Computed values

## Si₃₀B₈O₇₂ glass (a borosilicate with cation ratio B:Si = 4:15), reaction B-O + HCl → B-Cl + H-O of one molecule with one B-O bond, at one 1.37 Å bond picked for a low transition state, with the attacked B bonded to 3 O, and the leaving O to 1 B and 1 Si at an angle of 130° to the bond
r²SCAN on r²SCAN+rVV10 geometries results
remark: the same calculation in r2SCAN+rVV10 missed its lab check on reaction energies; the glass is a bond-switching model; the attacked bond doesn't fully break
reaction energy relative to the gas-phase molecule and the pristine glass (negative = exothermic): 0.35 eV

## gallium zinc oxide (amorphous, 1 Ga per 5 Zn), O atom (bonded to 1 Ga and 3 Zn; 3.56 Å from the defect) at interstitial H (charge +1; as a hydroxyl; nearest metals Zn at 2.4 Å, Zn at 2.5 Å, Zn at 2.5 Å, Zn at 2.6 Å and Zn at 2.8 Å)
r2SCAN results
remark: such values missed their lab check; a learned potential made the glass; includes a lasting rearrangement of the glass
¹⁷O quadrupole coupling constant (C_Q): 2.60 MHz
η (EFG): 0.57

## interstitial Ir atom in amorphous hydrogenated silicon carbonitride, a-SiCN:H, containing 21 at.% H, charge +1, mean over cells
r2SCAN results
remark: the glass is a bond-switching model; a saddle is unconfirmed
Bader charge of Ir at the highest-energy point of the migration path: -0.42 e
transition-state total magnetic moment for migration: 0.0 μ_B
Ir nearest-neighbor distance at the top of the migration barrier: 1.64 Å
glass strain energy at the top of the migration barrier: 5.37 eV

## low-cristobalite SiO₂(101) with 4.9 single silanol groups per nm², then 4.9 HF per nm² added, recoil ejection of F from the surface, kick along the outward normal to the F atom, which has no covalent bonds to the surface and lies 1.97 Å below the highest atom, 1.63 nm² cell at 0 K
r2SCAN results
F-H distance at its nearest contact with the surface (before the kick): 1.32 Å
pre-recoil Bader charge QB of the F that receives the kick: -0.80 e

## NH₂O⁻-induced Si–Si cleavage of SiHF₂-SiH₃ in water (cluster model for Si), 3 further explicit waters, etchant at 1 mol/L, associative path
LC-ωPBE-D3(BJ)/SMD//B3LYP-D4 results
remark: this method missed its lab check; no saddle was found, so a constrained structure stands in for it
relative Gibbs energy of TS1 (Si-O formation, 25 °C, separated reactants taken as zero): 25.3 kJ mol⁻¹

## sinoite (disilicon dinitride oxide), Cr-for-Si substitution, charge -1, spin 3/2, about C1 symmetry
DD-PBE0 on HSE06 geometries results
N↑ − N↓ summed over all Cr atoms: 2.78 electrons
N↑ − N↓ summed over all N atoms: 0.10 electrons
N↑ − N↓ summed over all O atoms: 0.07 electrons
N↑ − N↓ summed over all Si atoms: 0.06 electrons

## indium gallium oxide (amorphous, 3 In per 1 Ga), O atom (bonded to 4 In; 3.88 Å from the defect) at interstitial H (charge -1; as a hydroxyl; nearest metals In at 2.4 Å, Ga at 2.6 Å, In at 2.6 Å, In at 2.7 Å and In at 2.8 Å)
r2SCAN results
remark: not checked against measurements; a learned potential made the glass; it may ionize in a larger cell; metals trap two of the electrons, and in HSE06 such forms are almost never as stable as charge +1; without the cell's charged background, about 0.2 eV higher per unit of positive charge; with the core hole its sign may differ
initial-state O 1s core-level shift (CLS) from the mean O binding energy in the defect-free film: -0.19 eV
initial-state ΔBE(O 1s) vs. the same atom without the defect: 0.04 eV

## dissociation of adsorbed CH₃CH₂I into adsorbed C₂H₅ and I on PF₃-precovered Rh(111) (3.0 PF₃ per nm²), 1.01 nm² cell
RPBE//rev-vdW-DF2 results
remark: not checked against measurements
reaction energy relative to isolated adsorbed species, without coadsorbate interactions: -1.00 eV

## elementary step NH₃* → NH₂* + H* on F-covered Mo(321) with 10.8 preadsorbed F atoms per nm², 1.11 nm² cell
harmonic transition-state theory on optB88-vdW//rev-vdW-DF2 results
remark: the same calculation in rev-vdW-DF2 missed its lab check on clean surfaces' barriers
log₁₀ of the forward rate constant kf (s⁻¹) at 200 °C: 2.1
log₁₀ of the forward rate constant kf (s⁻¹) at 300 °C: 3.8
log₁₀ of the forward rate constant kf (s⁻¹) at 400 °C: 5.1
log₁₀(k_−1/s⁻¹), reverse step, per site with θ = 1 for each reacting adsorbate, T = 300 °C: 2.7

## monoclinic hafnium(IV) oxide, Cu–Ca defect pair (Cuᵢ–Ca_Hf), charge +2, spin 1/2, about C1 symmetry, nucleus: O with 2 Hf at 2.07 to 2.10 Å, 1 O at 2.30 Å and 1 Ca at 2.37 Å, with the most spin
HSE06 results
l = 1 component of the spin population in the atom's PAW sphere: 0.453 electrons

## Si(SiH₃)F₂-H cluster (silicon model) with its Si-H bond oxidized by H₂O₂ and HF in aqueous solution, 3 further explicit waters, etchant at 1 mol/L, its parts already together, multistep oxidation
PBE0-D3(BJ)/SMD//B3LYP-D4 results
remark: this method missed its lab check; in ωB97M-V/SMD it lies below a neighboring minimum, so is no barrier from that side
relative Gibbs energy of TS1 (Si-O bond forming and H transfer, 25 °C, separated reactants taken as zero): 33.4 kJ mol⁻¹

## indium zinc oxide (amorphous, 2 In per 1 Zn), O atom (neighbours Zn at 1.86 Å (which has 4 O), Zn at 1.90 Å (4 O), In at 2.09 Å (6 O); 2.34 Å from the defect) at interstitial H (charge -1; as H on metal; nearest metals In at 1.9 Å, In at 2.0 Å, Zn at 2.5 Å, Zn at 2.8 Å and In at 3.0 Å)
r2SCAN results
remark: such values missed their lab check; a learned potential made the glass; usually not the lowest form at this charge
¹⁷O quadrupole coupling constant (C_Q): 5.26 MHz
η (EFG): 0.52